DFT results

Within DFT (PBE), Zn3S2Se [P3m1] is found to have a me* of 0.15 m_0.
Within DFT (PBEsol), Ca2TiPtO6 [C2/m] (under biaxial strain of -1% in the (010) plane) is found to have a me* of 0.82 m_0.